Crystal, Symmetry, Case, Functional, Remark, Result
vanadium aluminium carbide MAX phase, -, "substitutional Pb impurity at the Al site, 1/8 substitution", PBE, -, energy of substitution 1.68 eV
Pb4S3Se, R-3m, "(11-20) surface, 10.7 Å film", PBE, -, VBM depth below vacuum 4.45 eV
SnWS2TeSe, P3m1, "neutral Se vacancy, 24-atom cell, from the pure elements", PET-OMAD-S (machine-learned potential), doubtful: it includes the strain energy of another functional's geometry, E_f 0.63 eV
TaNb4VN6, P-6, -, LDA, -, cell volume per atom 10.7 A^3/atom
ReRu, R3̄m, "neutral vacancy on the Re sublattice, 32-site supercell, μ_Re at the Re-rich limit", PBEsol, -, E_f 3.07 eV
W₂S₃Se, Pm, "nanosheet, 2 layers thick", PBE+D3(BJ), -, cleavage energy Ecl 0.57 J m-2
SnGeSSe, R3m, "neutral native Se interstitial, supercell size: 28 atoms", mBJ, -, calculated width of the largest electronic gap close to EF 0.431 eV; calculated energy gap between occupied and unoccupied states 0.431 eV
BaMg2N2, P2/m, "(110) surface, 5.4 Å film", PBE, -, mean nearest-neighbour distance 2.160 Å; z_max − z_min of the slab's atomic positions 3.252 Å; separation of the closest pair of atoms 2.010 Å
pyrite iridium(IV) oxide, -, "substitutional Cr impurity at the Ir site, 1/8 substitution", HSEsol, -, net μ_spin per cell 4.998 μB; maximum site-projected spin moment 2.351 μB
full-Heusler MnNi₂Al, -, "substitutional Cr impurity at the Mn site, 12.5% Cr-doped", PBE, -, DOS near EF (about ±0.4 eV) 0.721 states/eV per atom; spin polarization near the Fermi level -23.73 %; net μ_spin per cell 31.35 μB; maximum site-projected spin moment 3.273 μB
SrHfZn₃CdSb₄, Pm, -, PBE, -, DOS near EF (about ±0.4 eV) 0.349 states/eV per atom
ScAgP₂S₆, P3̄1c, -, r²SCAN, -, effective mass of electrons 2.34 m₀